First-principles data

LAK on r2SCAN geometries gives an In atom (neighbours O at 2.09, 2.15, 2.15, 2.19, 2.20 and 2.22 Å; nearest metal In at 3.07 Å; 2.77 Å from the defect) at interstitial H (charge +1; as a hydroxyl; nearest metals In at 2.6 Å, In at 2.6 Å, In at 2.6 Å, In at 2.8 Å and Zn at 2.8 Å) in non-crystalline In-Zn oxide of metal composition In:Zn = 5:1 (remark: such values missed their lab check, which had only other elements; a learned potential made the glass; includes a lasting rearrangement of the glass) a ¹¹⁵In nuclear quadrupole coupling constant (C_Q) of -125 MHz and an EFG tensor asymmetry of 0.61. LAK on r2SCAN geometries predicts that an In atom (neighbours O at 2.08, 2.16, 2.17, 2.17, 2.32 and 2.32 Å; nearest metal Ga at 3.02 Å; 3.78 Å from the defect) at interstitial H (charge +1; as a hydroxyl; nearest metals In at 2.4 Å, Ga at 2.4 Å, Ga at 2.5 Å, In at 2.6 Å and In at 3.8 Å) in amorphous In-Ga oxide (In:Ga = 1:1) (remark: such values missed their lab check, which had only other elements; a learned potential made the glass) has a ¹¹⁵In nuclear quadrupole coupling constant (C_Q) of -171 MHz and an EFG tensor asymmetry of 0.32. DFT-r2SCAN predicts that an In atom (bonded to 6 O; 4.00 Å from the defect) at an O vacancy (charge 0; the missing O was bonded to 3 In and 1 Ga; nearest metals In at 1.7 Å, Ga at 2.1 Å, In at 2.3 Å, In at 2.4 Å and Ga at 3.0 Å) in non-crystalline In-Ga oxide of metal composition In:Ga = 1:2 (remark: such values missed their lab check, which had only other elements; a learned potential made the glass) has a ¹¹⁵In nuclear quadrupole coupling constant (C_Q) of -338 MHz and an EFG tensor asymmetry of 0.14. DFT-r2SCAN predicts that an In atom (neighbours O at 2.06, 2.13, 2.14, 2.20 and 2.24 Å; nearest metal Ga at 3.05 Å; 2.21 Å from the defect) at an O vacancy (charge +2; the missing O was bonded to 1 In and 2 Ga; nearest metals Ga at 2.1 Å, In at 2.2 Å, Ga at 2.6 Å, Ga at 2.8 Å and In at 3.6 Å) in non-crystalline In-Ga oxide of metal composition In:Ga = 2:1 (remark: such values missed their lab check, which had only other elements; a learned potential made the glass; includes a lasting rearrangement of the glass; the sign means little, as η is near 1) has a ¹¹⁵In nuclear quadrupole coupling constant (C_Q) of -294 MHz and an EFG tensor asymmetry of 0.92. DFT-r2SCAN predicts that an In atom (bonded to 6 O at 2.07 to 2.44 Å) in a-InGaZnO (In:Ga:Zn = 1:2:1) (pristine structure from quench run 8) (remark: such values missed their lab check, which had only other elements; a learned potential made the glass; the sign means little, as η is near 1) has a ¹¹⁵In nuclear quadrupole coupling constant (C_Q) of -125 MHz and an EFG tensor asymmetry of 0.92. DFT-r2SCAN predicts that an In atom (bonded to 5 O at 2.07 to 2.21 Å) in non-crystalline In-Ga oxide of metal composition In:Ga = 3:1 (pristine structure from quench run 5) (remark: such values missed their lab check, which had only other elements; a learned potential made the glass; the sign means little, as η is near 1) has a ¹¹⁵In nuclear quadrupole coupling constant (C_Q) of -232 MHz and an EFG tensor asymmetry of 0.97. DFT-r2SCAN predicts that an In atom (bonded to 6 O; 3.86 Å from the defect) at interstitial H (charge -1; as a hydroxyl; nearest metals In at 2.5 Å, In at 2.5 Å, Zn at 2.9 Å, In at 2.9 Å and Zn at 3.0 Å) in a-InGaZnO (In:Ga:Zn = 2:1:3) (remark: such values missed their lab check, which had only other elements; a learned potential made the glass; metals trap two of the electrons, and in HSE06 such forms are almost never as stable as charge +1; includes a lasting rearrangement of the glass) has a ¹¹⁵In nuclear quadrupole coupling constant (C_Q) of 143 MHz and an EFG tensor asymmetry of 0.36. LAK on r2SCAN geometries gives an In atom (bonded to 5 O; 3.56 Å from the defect) at an O vacancy (charge +2; the missing O was bonded to 2 In and 2 Zn; nearest metals Zn at 2.2 Å, In at 2.3 Å, In at 2.5 Å, Zn at 2.5 Å and In at 3.4 Å) in amorphous In-Ga-Zn oxide (In:Ga:Zn = 10:1:1) (remark: such values missed their lab check, which had only other elements; a learned potential made the glass) a ¹¹⁵In nuclear quadrupole coupling constant (C_Q) of -112 MHz. HSE06 on r2SCAN geometries gives an In atom (bonded to 5 O at 2.06 to 2.30 Å) in a-InGaZnO (In:Ga:Zn = 4:1:1) (pristine structure from quench run 6) (remark: such values missed their lab check, which had only other elements; a learned potential made the glass) a ¹¹⁵In nuclear quadrupole coupling constant (C_Q) of -309 MHz. LAK on r2SCAN geometries predicts that an In atom (with a share of the trapped electrons; neighbours O at 2.08, 2.28, 2.34 and 2.40 Å; nearest metal Ga at 2.79 Å; 4.92 Å from the defect) at interstitial H (charge -1; as a hydroxyl; nearest metals Ga at 2.3 Å, Ga at 2.6 Å, Zn at 2.6 Å, Ga at 2.7 Å and In at 2.9 Å) in a-InGaZnO (In:Ga:Zn = 3:2:1) (remark: such values missed their lab check, which had only other elements; a learned potential made the glass; it may ionize in a larger cell; metals trap two of the electrons, and in HSE06 such forms are almost never as stable as charge +1) has a ¹¹⁵In nuclear quadrupole coupling constant (C_Q) of -310 MHz and an EFG tensor asymmetry of 0.60. HSE06 on r2SCAN geometries predicts that an In atom (neighbours O at 2.08, 2.11, 2.16, 2.40 and 2.60 Å; H at 1.80 Å; nearest metal Zn at 3.05 Å; 1.8 Å from the defect) at interstitial H (charge -1; as H on metal; nearest metals In at 1.8 Å, Zn at 1.9 Å, Ga at 2.3 Å, In at 2.6 Å and In at 3.5 Å) in a-InGaZnO (In:Ga:Zn = 2:3:1) (remark: such values missed their lab check, which had only other elements; a learned potential made the glass; usually not the lowest form at this charge; includes a lasting rearrangement of the glass) has a ¹¹⁵In nuclear quadrupole coupling constant (C_Q) of -319 MHz and an EFG tensor asymmetry of 0.76. HSE06 on r2SCAN geometries predicts that an In atom (bonded to 5 O; to 6 O without the defect; 3.24 Å from the defect) at interstitial H (charge -1; as a hydroxyl; nearest metals Zn at 2.6 Å, In at 2.7 Å, In at 3.0 Å, In at 3.1 Å and In at 3.1 Å) in amorphous In-Ga-Zn oxide (In:Ga:Zn = 2:1:1) (remark: such values missed their lab check, which had only other elements; a learned potential made the glass; metals trap two of the electrons, and in HSE06 such forms are almost never as stable as charge +1; includes a lasting rearrangement of the glass) has a ¹¹⁵In nuclear quadrupole coupling constant (C_Q) of 328 MHz. LAK on r2SCAN geometries gives an In atom (bonded to 5 O; to 6 O without the defect; 3.88 Å from the defect) at interstitial H (charge +1; as a hydroxyl; nearest metals Zn at 2.5 Å, Zn at 2.5 Å, Zn at 2.7 Å, Zn at 2.7 Å and In at 2.8 Å) in non-crystalline In-Zn oxide of metal composition In:Zn = 1:2 (remark: such values missed their lab check, which had only other elements; a learned potential made the glass) a ¹¹⁵In nuclear quadrupole coupling constant (C_Q) of 217 MHz. HSE06 on r2SCAN geometries predicts that an In atom (bonded to 4 O and 1 H; to 5 O without the defect; 2.02 Å from the defect) at interstitial H (charge -1; as H on metal; nearest metals Zn at 1.6 Å, In at 2.0 Å, In at 3.3 Å, In at 3.3 Å and Zn at 3.4 Å) in amorphous In-Ga-Zn oxide (In:Ga:Zn = 5:1:6) (remark: such values missed their lab check, which had only other elements; a learned potential made the glass; usually not the lowest form at this charge) has a ¹¹⁵In nuclear quadrupole coupling constant (C_Q) of 293 MHz. HSE06 on r2SCAN geometries gives an In atom (bonded to 5 O at 2.02 to 2.24 Å) in non-crystalline In-Zn oxide of metal composition In:Zn = 2:1 (pristine structure from quench run 8) (remark: such values missed their lab check, which had only other elements; a learned potential made the glass) a ¹¹⁵In nuclear quadrupole coupling constant (C_Q) of 368 MHz. LAK on r2SCAN geometries predicts that an In atom (bonded to 5 O; 3.49 Å from the defect) at interstitial H (charge -1; as H on metal; nearest metals Zn at 1.7 Å, Zn at 1.7 Å, Ga at 2.6 Å, Ga at 3.1 Å and In at 3.3 Å) in amorphous In-Ga-Zn oxide (In:Ga:Zn = 1:4:1) (remark: such values missed their lab check, which had only other elements; a learned potential made the glass; usually not the lowest form at this charge) has a ¹¹⁵In nuclear quadrupole coupling constant (C_Q) of 372 MHz. DFT-r2SCAN gives an In atom (bonded to 6 O; 3.50 Å from the defect) at an O vacancy with one H 2.2 Å away (charge -1; as H on metal; the missing O was bonded to 4 In; the metals nearest to the vacant site are In at 1.8 Å, In at 2.0 Å, In at 2.4 Å, In at 2.6 Å and In at 3.7 Å) in amorphous In-Ga-Zn oxide (In:Ga:Zn = 3:1:1) (remark: such values missed their lab check, which had only other elements; a learned potential made the glass; it may ionize in a larger cell; metals trap two of the electrons, and in HSE06 such forms are almost never as stable as charge +1) a ¹¹⁵In nuclear quadrupole coupling constant (C_Q) of 305 MHz and an EFG tensor asymmetry of 0.67. DFT-r2SCAN predicts that an In atom (bonded to 6 O at 2.18 to 2.39 Å) in a-InGaZnO (In:Ga:Zn = 5:1:3) (pristine structure from quench run 5) (remark: such values missed their lab check, which had only other elements; a learned potential made the glass) has a ¹¹⁵In nuclear quadrupole coupling constant (C_Q) of 200 MHz and an EFG tensor asymmetry of 0.55. HSE06 on r2SCAN geometries predicts that an In atom (bonded to 5 O; 3.93 Å from the defect) at an O vacancy with one H 2.3 Å away (charge -1; as H on metal; the missing O was bonded to 1 In and 2 Ga; the metals nearest to the vacant site are Ga at 1.5 Å, Zn at 1.6 Å, Zn at 2.3 Å, Ga at 2.5 Å and Ga at 3.0 Å) in amorphous InGaZnO4 (remark: such values missed their lab check, which had only other elements; a learned potential made the glass; metals trap two of the electrons, and in HSE06 such forms are almost never as stable as charge +1) has a ¹¹⁵In nuclear quadrupole coupling constant (C_Q) of 220 MHz. HSE06 on r2SCAN geometries gives an In atom (bonded to 5 O; 3.58 Å from the defect) at interstitial H (charge +1; as a hydroxyl; nearest metals Zn at 2.2 Å, Zn at 2.3 Å, Zn at 2.4 Å, Zn at 2.5 Å and Zn at 2.6 Å) in amorphous In-Zn oxide (In:Zn = 1:5) (remark: such values missed their lab check, which had only other elements; a learned potential made the glass) a ¹¹⁵In nuclear quadrupole coupling constant (C_Q) of 165 MHz. DFT-r2SCAN gives an In atom (bonded to 6 O at 2.14 to 2.32 Å) in amorphous-phase In2O3 (pristine structure from quench run 5) (remark: such values missed their lab check, which had only other elements; a learned potential made the glass) a ¹¹⁵In nuclear quadrupole coupling constant (C_Q) of 74 MHz and an EFG tensor asymmetry of 0.47. LAK on r2SCAN geometries gives an In atom (bonded to 6 O; 3.78 Å from the defect) at an O vacancy holding one H (charge +1; as H on metal; the missing O was bonded to 1 In and 2 Zn; nearest metals Zn at 1.9 Å, Zn at 2.0 Å, In at 2.1 Å, In at 3.3 Å and Ga at 3.4 Å) in a-InGaZnO (In:Ga:Zn = 3:1:2) (remark: such values missed their lab check, which had only other elements; a learned potential made the glass) a ¹¹⁵In nuclear quadrupole coupling constant (C_Q) of -254 MHz.